Sr on Si's site in 4H-SiC (P63mc) (4H polytype, quasi-cubic (k) Si site, charge -2) was studied in DFT (r2SCAN), where its separation between the strontium atom and each of its 3 nearest carbon atoms equals 2.32 Å, its harmonic strontium–carbon stretch constant for the 3 closest carbon atoms equals 10.1 eV/Å², its separation between strontium and its 4th closest neighboring carbon atom equals 2.35 Å and its Sr–C stretching force constant for the 4th nearest C atom equals 9.4 eV/Å².